Computed values

Cl-doped β-Ga<sub>2</sub>O<sub>3</sub> (C2/m, 5.56% of O sites substituted, 3.2×10²¹ cm⁻³), periodic array of neutral dopants, site beside 3 Ga (1 of them tetrahedral), at the undoped r2SCAN lattice, no spin-orbit coupling by HSE06 on r2SCAN geometries (remark: this method missed its lab check) -> optical mass for E ∥ a in the rigid-band model of the undoped crystal at matched electron density 0.591 m_0, electron optical effective mass along b from the rigid bands of the pristine host at equal carrier density 0.556 m_0, Drude optical mass along a × b for the undoped host bands rigidly filled with the same number of conduction electrons 0.546 m_0
Ce-substituted beta-Ga<sub>2</sub>O<sub>3</sub> (C2/m, Ga-site fraction 2.5%, dopant concentration 9.5×10²⁰ cm⁻³), neutral dopant in a periodic supercell, site coordinated by 6 O, undoped r2SCAN lattice parameters, without SOC by DFT-r2SCAN (remark: the same calculation in HSE06 missed its lab check; dopant states pin the Fermi level, so the carrier count is an estimate) -> optical mass for E ∥ a in the rigid-band model of the undoped crystal at matched electron density 0.345 m_0, electron optical effective mass along b from the rigid bands of the pristine host at equal carrier density 0.342 m_0, Drude optical mass along a × b for the undoped host bands rigidly filled with the same number of conduction electrons 0.331 m_0